Computed values

## Mg3Zn2Ga4 (C2/m)
r2SCAN meta-GGA results
Zn 3d electron count per atom (filled states): 10
centre of gravity of the occupied Zn 3d states with respect to the Fermi energy: -7.95 eV
Ga 4s electron count per atom (filled states): 1.3
centre of gravity of the occupied Ga 4s states with respect to the Fermi energy: -6.79 eV
Ga 4p electron count per atom (filled states): 3.0
centre of gravity of the occupied Ga 4p states with respect to the Fermi energy: -3.40 eV

## Y2RhIn8 (P4/mmm)
r2SCAN meta-GGA results
In 5p electron count per atom (filled states): 2.0
centre of gravity of the occupied In 5p states with respect to the Fermi energy: -3.31 eV